Calculated properties

r2SCAN run on GaN (gallium mononitride), Te at the Ga position, 1/18 substitution finished: net spin magnetic moment per cell = 1 μ_B, largest atomic spin magnetic moment = 0.176 μ_B
LDA run on HgZn7Se8 (Pm), P substituting for Se (site 3 of 8), 1 in 16 (remark: doubtful) finished: net spin magnetic moment per cell = 0.405 μ_B, largest atomic spin magnetic moment = 0.123 μ_B
PBEsol run on NiCo₁₄Ir (P4/mmm, tetragonal), Ga at the Co position (site 5 of 5), 1/28 substitution (remark: doubtful) finished: net spin magnetic moment per cell = 44.5 μ_B
r2SCAN+D3(BJ) run on Ga8Se5S3 (P3m1), Si substituting for Ga (site 3 of 8), 12.5% Si (remark: doubtful) finished: net spin magnetic moment per cell = 0.470 μ_B, largest atomic spin magnetic moment = 0.075 μ_B